First-principles data

| crystal | space group | system | theory | remark | isotropic component of the ⁹¹Zr hyperfine tensor [MHz] |
|---|---|---|---|---|---|
| monoclinic ZrO2 | P21/c | Al on Zr's site next to La on Zr's site, charge -1, spin 1/2, about C1 symmetry, nucleus: Zr with 7 O at 2.02 to 2.34 Å, 3.62 Å from the atom with the most spin | DD-PBE0 on HSE06 geometries | this charge is never the stable one; the isotropic part is numerically unsure by about 3 MHz; the isotropic part lacks core polarization | 3.53 |
| HfZrO4 | Pc | N on O's site next to Sr on Hf's site, polar orthorhombic phase, Hf and Zr in alternate (001) planes, charge 0, spin 1/2, on the O site with 2 Hf and 1 Zr at a mean 2.11 Å, about C1 symmetry, nucleus: Zr with 6 O at 1.99 to 2.26 Å and 1 N at 2.19 Å, 2.19 Å from the atom with the most spin | DD-PBE0 on HSE06 geometries | the isotropic part is numerically unsure by about 3 MHz; the isotropic part lacks core polarization | 8.11 |